HfAgCu [I4mm, no. 107]
functional: WC
formation energy from the elements: -0.05 eV atom⁻¹

Rb2CdCl2Br2 [I4/mmm, no. 139]
functional: PET-OMat-S+D3(BJ) (machine-learned potential)
remark: without LO-TO splitting
ω_max(Γ): 240 cm-1

ordered BaMg0.5Cd0.5Ga3 [C222, no. 21]
functional: HSE06
D(E) averaged from about 0.4 eV below to about 0.4 eV above EF: 0.285 states/eV per atom
max. Γ phonon freq. (computed cell): 236.4 cm-1
mixing enthalpy with respect to I-4m2 BaMgGa3 and I-4m2 BaCdGa3: 0.270 meV atom⁻¹

Ag2HgGeSSe3 [Cm, no. 8], +0.5% biaxial strain in the (001) plane
functional: PBEsol
wavenumber of the lowest-lying optical phonon at the Brillouin zone centre (negative if imaginary): 20.45 cm-1

MoCoRh5Pb [Pmmm], on the lattice of MoCoRh5Ga
functional: r²SCAN
remark: without LO-TO splitting
ω_max(Γ): 282 cm-1

YTiAl [P4/nmm, no. 129], on the lattice of YHfAl
functional: PBEsol
ρph(300 K) in the ab plane: 101.8 μΩ cm
phonon resistivity ρph parallel to c at T = 300 K: 151.9 μΩ cm
dimensionless electron–phonon coupling λel-ph: 0.526
electron mean free path at 300 K: 1.760 nm

Fe2GaB2 [Cmmm]
functional: r²SCAN+rVV10
remark: doubtful: it includes the strain energy of another functional's geometry
formation energy from the elements: -0.16 eV atom⁻¹

BeHg3S2Se2 [Fmm2, no. 42]
functional: vdW-DF-cx
computed minimum direct energy gap: 0.156 eV

AuF2 [Cmce, no. 64]
functional: r²SCAN+D3(BJ)
lattice parameter along the a axis: 5.948 Å
unit cell dimension b: 5.888 Å
c-axis lattice parameter: 5.201 Å
mass density: 8.566 g cm⁻³
mean nearest-neighbour distance: 2.088 Å
shortest F nearest-neighbour distance: 2.088 Å

BaLaNi2As2 [P-3m1]
functional: HSE06
remark: doubtful: it includes the strain energy of another functional's geometry
formation energy from the elements: -1.04 eV atom⁻¹

SbScO3 [R3m, no. 160]
functional: SOGGA11
polycrystalline shear modulus in the Voigt-Reuss-Hill approximation: 14.31 GPa
E_Hill: 39.44 GPa
max. Γ phonon freq. (computed cell): 691.2 cm-1
polycrystalline Poisson's ratio ν (Hill average): 0.378
longitudinal sound velocity vl (polycrystalline): 4.046 km/s
polycrystalline shear wave velocity: 1.794 km/s

Ti10CdIn [C2/m, no. 12]
functional: HSE06
incompressibility: 114 GPa

Cu3AgCl4 [I-42m], +0.8% biaxial strain in the (001) plane
functional: r²SCAN
remark: without LO-TO splitting
ω_max(Γ): 243 cm-1

LaYRu2Si2 [P4mm]
functional: r²SCAN
ρph(300 K) in the ab plane: 93.89 μΩ cm
phonon resistivity ρph parallel to c at T = 300 K: 60.32 μΩ cm
dimensionless electron–phonon coupling λel-ph: 0.487
electron mean free path at 300 K: 2.621 nm

Be5Hf [P6/mmm, no. 191]
functional: r²SCAN
atomic volume: 10.1 A^3/atom

In4Al4NAs7 [R3m], at 3 GPa
functional: PBEsol
remark: without LO-TO splitting
ω_max(Γ): 703 cm-1